DFT results

Task: estimate the r2SCAN on HSE06 geometries result for a N–C defect pair (NSi–CSi) in Si (silicon) (charge 0, spin 1/2, about C3v symmetry, nucleus: Si with 4 Si at 2.35 to 2.36 Å, 6.14 Å from the atom with the most spin, mean of 3 alike) (remark: sensitive to the k-mesh; the isotropic part lacks core polarization).
Answer: isotropic ²⁹Si hyperfine coupling a -5.12 MHz and axial ²⁹Si hyperfine coupling b (A∥ = a + 2b) -1.34 MHz

Task: estimate the PBEsol on HSE06 geometries result for Mg on Si's site in beta-Si3N4 (P63/m) (charge -1, spin 1/2, about Cs symmetry, nucleus: Si with 4 N at 1.73 to 1.74 Å, 3.34 Å from the atom with the most spin, mean of 4 alike) (remark: the isotropic part lacks core polarization).
Answer: isotropic ²⁹Si hyperfine coupling a 3.63 MHz and axial ²⁹Si hyperfine coupling b (A∥ = a + 2b) -0.44 MHz

Task: estimate the DD-PBE0 on HSE06 geometries result for a N–As defect pair (N_{i}–As_{Si}) in 4H-silicon carbide (4H polytype, charge +1, spin 1/2, on the quasi-cubic site of Si, about C1 symmetry, nucleus: Si with 4 C at 1.80 to 1.88 Å, 1.8 Å from the atom with the most spin) (remark: the isotropic part lacks core polarization).
Answer: isotropic ²⁹Si hyperfine coupling a 28.8 MHz and axial ²⁹Si hyperfine coupling b (A∥ = a + 2b) 0.94 MHz

Q: What does DFT-HSE06 give for B on Si's site next to B on Si's site in alpha-quartz SiO2 (P3221) (charge -1, spin 1/2, about C1 symmetry, nucleus: Si with 4 O at 1.59 to 1.63 Å, 3.42 Å from the atom with the most spin) (remark: the isotropic part lacks core polarization)?
A: The isotropic ²⁹Si hyperfine coupling a is 2.61 MHz and the axial ²⁹Si hyperfine coupling b (A∥ = a + 2b) is -0.38 MHz.